We ran HSE06 with independent particles, at long wavelengths on CaLaCoPtO6 in Pc (wavelength: 193) and found that its zero-frequency refractive index n(0) from HSE06 bands in the IPA is 2.44 and its long-wavelength birefringence in the independent-particle approximation with HSE06 bands is 0.027.
When TlScS2 in P63/mmc (wavelength: 248) is calculated with HSE06 with independent particles, at long wavelengths, the zero-frequency refractive index n(0) from HSE06 bands in the IPA is 2.68 and the long-wavelength birefringence in the independent-particle approximation with HSE06 bands is 0.126.